Calculated properties

| compound | space group | case | functional | result | expt. |
|---|---|---|---|---|---|
| hexagonal tin dioxide (SnO2) | No. 180 | - | DFT-PBE | ρ 3.592 g/cm3; average nearest-neighbour interatomic distance 1.949 Å; unit-cell edge length a 6.030 Å; unit-cell parameter c 6.637 Å; average nearest-neighbor distance at the 4-coordinate Sn site 1.949 Å | SnO2 (P42/mnm): density = 6.95 g/cm³ (298 K) |
| monoclinic cadmium metastannate (CdSnO3) | No. 12 | -1% biaxial strain parallel to (001) | DFT-r2SCAN | maximum distance from Sn to its first-shell neighbors 2.116 Å; relative change in the (001) interplanar spacing 0.551 % | - |
| rhombohedral VW2N3 | No. 155 | -2.4% biaxial strain parallel to (0001) | DFT (LDA) | relative change in the (0001) interplanar spacing 1.299 % | - |
| tetragonal aluminum tantalate (AlTaO4) | No. 119 | in the unit cell of ScTaO4 | MACE-MPA-0 (machine-learned potential) | lowest zone-center optical phonon frequency (negative if imaginary) 103.1 cm^-1 | - |